Within LDA, barium-doped Hf0.5Zr0.5O2 in the polar Pca2_1 phase, Ba on 6.25% of cation sites with compensating V_O on 3.12% of O sites ((001) film at -2% biaxial strain, one quasi-random Hf15Zr15Ba2O62 cell, single domain, axis 1 the long one and 3 along the polarization as counted from fluorite) (remark: not checked against measurements) is found to have an elastic constant C44 of 89 GPa, an elastic constant C55 of 91 GPa and an elastic constant C66 of 122 GPa.

Within LDA, Y-doped, O-deficient Pca2_1 ZrO2 with Y on 6.25% of cation sites and O vacancies on 1.56% (charge-compensating) plus 1.56% (uncompensated) of the O sites (stress-free, one quasi-random Zr30Y2O62 cell, single domain, axis 1 the long one and 3 along the polarization as counted from fluorite) (remark: not checked against measurements) is found to have an elastic constant C44 of 78 GPa, an elastic constant C55 of 78 GPa and an elastic constant C66 of 106 GPa.

polar orthorhombic (Pca21) Hf0.5Zr0.5O2 with Ce on 6.25% of the cation sites ((111) film at -3% biaxial strain, one quasi-random Hf15Zr15Ce2O64 cell, single domain, axis 1 the long one and 3 along the polarization as counted from fluorite) was studied in r²SCAN (remark: not checked against measurements), where its elastic constant C44 equals 87 GPa, its elastic constant C55 equals 90 GPa and its elastic constant C66 equals 129 GPa.

polar orthorhombic (Pca21) HfO2 with Sr on 6.25% of the cation sites and compensating vacancies on 3.12% of the O sites ((001) film at 0% biaxial strain, one quasi-random Hf30Sr2O62 cell, single domain, axis 1 the long one and 3 along the polarization as counted from fluorite) was studied in LDA (remark: not checked against measurements), where its elastic constant C44 equals 90 GPa, its elastic constant C55 equals 85 GPa and its elastic constant C66 equals 115 GPa.

Within r²SCAN, polar orthorhombic (Pca21) HfO2 with 75% Zr on the cation sites, the dopants filling adjacent cation planes in turn, normal to the b axis (stress-free, Zr24Hf8O64 cell, single domain, axis 1 the long one and 3 along the polarization as counted from fluorite) (remark: not checked against measurements) is found to have an elastic constant C44 of 89 GPa, an elastic constant C55 of 87 GPa and an elastic constant C66 of 126 GPa.

Within r²SCAN, polar orthorhombic (Pca2_1) HfO2, Y on 3.12% of cation sites, Gd on 3.12% of cation sites, compensating O vacancies on 1.56% of O sites (stress-free, one quasi-random Hf30YGdO63 cell, single domain, axis 1 the long one and 3 along the polarization as counted from fluorite) (remark: not checked against measurements) is found to have an elastic constant C44 of 90 GPa, an elastic constant C55 of 81 GPa and an elastic constant C66 of 120 GPa.

polar orthorhombic (Pca2_1) HfO2, Y on 12.5% of cation sites, Ti on 6.25% of cation sites, compensating O vacancies on 3.12% of O sites (stress-free, one quasi-random Hf26Y4Ti2O62 cell, single domain, axis 1 the long one and 3 along the polarization as counted from fluorite) was studied in LDA (remark: not checked against measurements; the polar phase is strongly distorted), where its elastic constant C44 equals 77 GPa, its elastic constant C55 equals 72 GPa and its elastic constant C66 equals 93 GPa.

polar o-HfO2 co-doped with cation-site Sc (6.25%) and anion-site F (3.12%) (stress-free, one quasi-random Hf30Sc2O62F2 cell, single domain, axis 1 the long one and 3 along the polarization as counted from fluorite) was studied in r²SCAN (remark: not checked against measurements), where its elastic constant C44 equals 94 GPa, its elastic constant C55 equals 91 GPa and its elastic constant C66 equals 131 GPa.

Within r²SCAN, ZrO2 in the polar orthorhombic phase (space group Pca2_1, No. 29) with uncompensated V_O on 3.12% of O sites ((001) film at +2% biaxial strain, Zr32O62 cell, single domain, axis 1 the long one and 3 along the polarization as counted from fluorite) (remark: not checked against measurements) is found to have an elastic constant C44 of 80 GPa, an elastic constant C55 of 65 GPa and an elastic constant C66 of 98 GPa.

Within PBEsol, polar orthorhombic (Pca2_1) Hf0.5Zr0.5O2, Al on 12.5% of cation sites, Si on 6.25% of cation sites, compensating O vacancies on 3.12% of O sites (stress-free, one quasi-random Hf13Zr13Al4Si2O62 cell, single domain, axis 1 the long one and 3 along the polarization as counted from fluorite) (remark: not checked against measurements) is found to have an elastic constant C44 of 50 GPa, an elastic constant C55 of 18 GPa and an elastic constant C66 of 83 GPa.

Within PBEsol, strontium-doped HfO2 in the polar Pca2_1 phase, Sr on 3.12% of cation sites with compensating V_O on 1.56% of O sites ((111) film at +2% biaxial strain, one quasi-random Hf31SrO63 cell, single domain, axis 1 the long one and 3 along the polarization as counted from fluorite) (remark: not checked against measurements) is found to have an elastic constant C44 of 79 GPa, an elastic constant C55 of 64 GPa and an elastic constant C66 of 102 GPa.

Within HSE06, polar orthorhombic (Pca21) HfO2 with Al on 6.25% of the cation sites and F on 3.12% of the anion sites (stress-free, one quasi-random Hf30Al2O62F2 cell, single domain, axis 1 the long one and 3 along the polarization as counted from fluorite) (remark: not checked against measurements) is found to have an elastic constant C44 of 84 GPa, an elastic constant C55 of 69 GPa and an elastic constant C66 of 115 GPa.